Simulation summary

* AgAl3Sb2Te2 (space group P-4m2): r²SCAN+rVV10 ρ_calc 4.80 g/cm3, E_coh 3.43 eV atom⁻¹
* KMo3N4 (space group P-3m1, No. 164): r²SCAN ρ_calc 7.13 g/cm3, E_coh 5.12 eV atom⁻¹, Fermi-level density of states 0.17 per eV per atom